Calculated properties

Task: estimate the PBE0-D3(BJ)//ωB97X-D3(BJ) result for the reaction CaI₂(g) + e⁻ → CaI⁺(g) + I(g) + 2e⁻ (remark: not checked against measurements).
Answer: thermochemical threshold at 0 K 9.61 eV